Calculated properties

* CsSn$_{2}$Cl$_{5}$ (I4/mcm, #140): DFT-r2SCAN density 3.59 g/cm^3, formation energy with respect to competing phases -9 meV per atom, energy of cohesion 3.19 eV per atom